Calculations on a (010)-oriented surface of monoclinic BaScAuS3 in P2_1/m (film 3.9 angstroms in thickness) with hybrid DFT (HSE06) yield an E_surf of 0.31 J m-2.

With DFT-PBEsol, we obtain for a (110)-oriented surface of tetragonal RhCu2Al3 in P4/mmm (film 10.7 angstroms in thickness) an E_surf of 1.31 J m-2.

With PET-OMAD-S (machine-learned potential), we obtain for a (100)-oriented surface of tetragonal ScPd7Ga2 in I4/mmm (film 4.0 angstroms in thickness) an E_surf of 1.58 J m-2.

Calculations on a (110)-oriented surface of tetragonal Co2Cu5 in I4/mmm (film 8.8 angstroms in thickness) with MACE-MPA-0 (machine-learned potential) yield an E_surf of 1.67 J m-2.

With HISS, we obtain for a (101)-oriented surface of tetragonal Zr6C2N in P4_2/mnm (film 9.5 angstroms in thickness) (remark: doubtful: it includes the strain energy of another functional's geometry) an E_surf of 2.60 J m-2.

Calculations on the (100) surface of SrAu2SnSe4 in I222 (10.2 Å film) with PET-OMat-S (machine-learned potential) yield an E_surf of 0.53 J m-2.

Calculations on the (100) surface of Pt2Pd2Ni5 in C2/m (10.4 Å film) with DFT-PBEsol yield an E_surf of 2.35 J m-2.

With hybrid DFT (HSE06), we obtain for a (010)-oriented surface of orthorhombic MoPtPd in Imm2 (film 9.8 angstroms in thickness) (remark: doubtful: it includes the strain energy of another functional's geometry) an E_surf of 2.79 J m-2.

Calculations on a (001)-oriented surface of orthorhombic LaFeSi2 in Cmcm (film 10.0 angstroms in thickness) with rVV10 (remark: doubtful: it includes the strain energy of another functional's geometry) yield an E_surf of 1.60 J m-2.

With r2SCAN+rVV10, we obtain for a (100)-oriented surface of orthorhombic CaTiN2 in Pmmn (film 5.4 angstroms in thickness) an E_surf of 1.62 J m-2.

Calculations on the (110) surface of Cs2Pd3S4 in Fmmm (8.1 Å film) with PET-OMat-S (machine-learned potential) yield an E_surf of 0.65 J m-2.

With DFT (r2SCAN), we obtain for the (11-20) surface of MnPdS2 in R-3m (6.2 Å film) an E_surf of 0.50 J m-2.